orthorhombic CdZnS$_2$ (#31), (100) surface plane, t$_{film}$ = 3.9 Å
functional: hybrid DFT (HSE06)
mean distance to the nearest neighbour: 2.311 Å
distance between the film's outermost nuclei: 2.420 Å
shortest distance between two atoms: 2.261 Å

rhombohedral Mg$_2$SeTe (#160), (11$\bar{2}$0) surface plane, t$_{film}$ = 6.6 Å
functional: hybrid DFT (HSE06)
mean distance to the nearest neighbour: 2.577 Å
distance between the film's outermost nuclei: 4.900 Å
shortest distance between two atoms: 2.492 Å

tetragonal Sc$_5$CoAg$_4$ (#123), (101) surface plane, t$_{film}$ = 9.6 Å
functional: DFT (r2SCAN)
mean distance to the nearest neighbour: 2.786 Å
distance between the film's outermost nuclei: 9.465 Å
shortest distance between two atoms: 2.474 Å

tetragonal Ba$_5$Sr$_4$Mg (#123), (101) surface plane, t$_{film}$ = 12.9 Å
functional: DFT (r2SCAN)
mean distance to the nearest neighbour: 4.116 Å
distance between the film's outermost nuclei: 13.19 Å
shortest distance between two atoms: 3.756 Å

monoclinic Cu$_2$CdGeS$_3$Te (#8), (010) surface plane, t$_{film}$ = 4.0 Å
functional: hybrid DFT (HSE06)
mean distance to the nearest neighbour: 2.328 Å
distance between the film's outermost nuclei: 3.518 Å
shortest distance between two atoms: 2.216 Å

Ru$_4$Co, film, in (0001) orientation,, parent-cubic {111} orientation, thickness of about 11 Å, with replacement of the outermost ruthenium by iron
functional: DFT (PBEsol)
mean distance to the nearest neighbour: 2.553 Å
height between the outermost atoms: 8.200 Å

(10-10) CaSnN2 surface (R-3m, No. 166), thickness t = 9.5 Å
functional: DFT (r2SCAN)
mean distance to the nearest neighbour: 2.222 Å
distance between the film's outermost nuclei: 8.526 Å
shortest distance between two atoms: 2.075 Å

hexagonal HfMn$_6$Sn$_6$ (#191), (10$\bar{1}$1) surface plane, t$_{film}$ = 4.1 Å
functional: DFT (PBEsol)
mean distance to the nearest neighbour: 2.660 Å
distance between the film's outermost nuclei: 3.391 Å
shortest distance between two atoms: 2.560 Å